According to r2SCAN, an In atom (bonded to 6 O; 3.16 Å from the defect) at an O vacancy (charge +2; the missing O was bonded to 2 In and 1 Ga; nearest metals In at 1.9 Å, In at 2.3 Å, Ga at 2.6 Å, Ga at 3.1 Å and In at 3.2 Å) in amorphous ternary oxide containing indium and gallium in a mole ratio of 1 to 1 (remark: such values missed their lab check, which had only other elements; a learned potential made the glass) has an indium-115 quadrupolar coupling C_Q of 232 MHz and an electric field gradient asymmetry parameter of 0.76.
According to RPBE//r²SCAN+rVV10, the ligand transfer O* + TaF5 → O-TaF4* + F*, which hands F to a top Si atom (originally bonded to 4 O) on amorphous SiO₂ with 1.4 free OH per nm² (cell area 1.45 nm²) (remark: not checked against measurements; a higher saddle may lie on the way; a lower path may exist; one patch of a glass that a learned potential made; the barrier may be largely the molecule's release from another site; the site is in a strained three-membered ring; the surface is metastable, as it has a lower form) has an intrinsic activation energy (relative to the adsorbed reactant) of 1.28 eV, an energy of the TS referenced to the separated reactants of 1.09 eV and an overall energy barrier (largest energy rise from any state to any later state) of 1.28 eV.